DFT results

| compound | case | theory | remark | result |
|---|---|---|---|---|
| amorphous InGaZnO4 | Ga atom (bonded to 4 O; 3.81 Å from the defect) at interstitial H (charge +1; as a hydroxyl; nearest metals Ga at 2.4 Å, Ga at 2.7 Å, Zn at 2.7 Å, Ga at 2.8 Å and Ga at 3.2 Å) | r2SCAN | such values missed their lab check; a learned potential made the glass; includes a lasting rearrangement of the glass | ⁷¹Ga C_Q 12.2 MHz; quadrupolar asymmetry 0.34 |
| hydroxylated m-ZrO2(-111), bridging OH coverage 4.5 nm⁻² | bis(ethylcyclopentadienyl)ruthenium adsorbed on a full inhibitor layer of 3-hexyne (bound by hexyne + H* → C6H11*; 3.0 per nm²), 1.33 nm² of surface per supercell | transition-state theory on r2SCAN+rVV10 | not checked against measurements; with estimated vibrations | Arrhenius parameter E_a of molecular desorption at 250 °C 0.57 eV; log10 of the prefactor of molecular desorption in s⁻¹ at 250 °C 18.2; lg(k_des/s⁻¹), molecular desorption, T = 150 °C 11.5; lg(k_des/s⁻¹), molecular desorption, T = 250 °C 12.8 |
| polar Pca2₁ phase of Hf0.5Zr0.5O2 with 6.25 cat.% Yb and compensating vacancies on 1.56% of O sites | unstressed, a single quasi-random Hf15Zr15Yb2O63 supercell, uniform P reversal in which polar and spacer layers trade places | r2SCAN+rVV10 | this method missed its lab check; real films switch at far lower fields | homogeneous-switching coercive field from the path's steepest slope, forward 10.3 MV/cm; ideal coercive field from the steepest point of the switching energy profile, backward 9.9 MV/cm |
| O occupying an interstitial site at an asymmetric Σ = 75 grain boundary (52.2°, boundary planes (3 -4 0) and (2 -11 10)) in CsCl-type RuAl | rank 41 among 127 sites, lowest MLIP energy first, solute density 0.75 nm⁻² | LAK + Landauer transport | the same calculation in r2SCAN missed its lab check on pure metals' clean boundaries | impurity-induced excess boundary resistance (resistance × area) 0.144 fΩ m²; ASR (area-specific resistance) 1.56 fΩ m²; mean reflection coefficient for electrons arriving from the (3 -4 0) grain 67.8 %; mean reflection coefficient for electrons arriving from the (2 -11 10) grain 68.0 %; Landauer conductance per unit area 0.4358 ×10¹⁵ S/m² |
| amorphous Al2O3 with 7.2 OH per 100 Å² of surface | MoO2Cl2 adsorbed on a full inhibitor layer of benzotriazole (bound by benzotriazole + OH* → C6H4N3* + H2O; 3.6 per nm²), 1.11 nm² of surface per supercell | r2SCAN+rVV10 | one patch of a glass that a learned potential made; the slab has a lower form | minimum Mo(molecule)–C(inhibitor) distance 3.73 Å; height of the precursor Mo atom above the topmost heavy atom of the undisturbed layer 1.4 Å; Bader charge of the adsorbate -0.02 e |
| GaAs (space group F-43m) doped with 6.9×10²⁰ cm⁻³ S occupying 3.12% of the As sublattice | neutral dopants on a regular lattice, r2SCAN cell of the dopant-free crystal, SOC off | TASK on r2SCAN geometries | the same calculation in HSE06 missed its lab check | calculated doping-induced change in the separation of the host-like conduction and valence band edges -0.097 eV |
| polar orthorhombic (Pca21) Hf0.5Zr0.5O2 with Y on 18.8% of the cation sites and compensating vacancies on 4.69% of the O sites | stress-free, one quasi-random Hf13Zr13Y6O61 cell | r2SCAN+rVV10 | not checked against measurements; the polar phase is strongly distorted; a more distorted form of the stress-free polar phase is lower | bulk modulus (Voigt–Reuss–Hill average) 204 GPa; shear modulus G (VRH) 90 GPa |
| the reaction H2O* → OH* + H* on Al/Ni-terminated NiAl(110) precovered with 10.7 O per nm² | 0.94 nm² cell | rev-vdW-DF2 | this method missed its lab check on clean surfaces' barriers; the barrier may be too high, as the path starts above the reactants' lowest state; the surface itself rearranges | coverage-induced shift of the transition-state energy from its clean-surface value, both relative to the gas phase -0.10 eV |
| Si | complex formed by the H interstitial and a substitutional Pt dopant, charge 0, Cs symmetry, local vibrational mode: the highest of 3, mainly a stretch of Pt-H | r2SCAN | - | single-mode anharmonic fundamental ν_01 1890 cm^-1; anharmonic first-overtone frequency 3679 cm^-1; anharmonic fundamental wavenumber with deuterium substituted for hydrogen 1360 cm^-1; anharmonic H/D frequency ratio 1.389; relative anharmonic correction to the harmonic frequency -5.0 % |
| C adatom on free-standing monolayer 2H-MoTe2 | - | r2SCAN+rVV10 | the same atoms are lower as another defect; such values missed their lab check | charge-state transition level (0/2-) referenced to the VBM 1.71 eV; charge-state transition level (0/2-) under the CBM -0.53 eV; ε(0/-2) − E_vac -3.37 eV |
| Ge(100)-(2×1), with one H on each dimer atom | band of the bend of GeH bonded to three Ge (8 modes per cell) at the reacting site after the step Ge-H* + Hf(NEtMe)4 → Ge-Hf(NEtMe)3* + HNEtMe, 1.3 nm² cell | rev-vdW-DF2 | the product may have lower forms | intensity-weighted mean harmonic frequency 522 cm^-1 |
| single gas-phase pair of neutral Zr and Pb atoms | minimum-energy electronic state among those found | scalar-relativistic r2SCAN | - | energy gap between the two lowest electronic configurations found at 0.8 Å 0.84 eV; energy gap between the two lowest electronic configurations found at 0.9 Å 0.82 eV; energy gap between the two lowest electronic configurations found at 1 Å 0.82 eV; energy gap between the two lowest electronic configurations found at 1.1 Å 0.82 eV; energy gap between the two lowest electronic configurations found at 1.2 Å 0.81 eV; energy gap between the two lowest electronic configurations found at 1.3 Å 0.72 eV |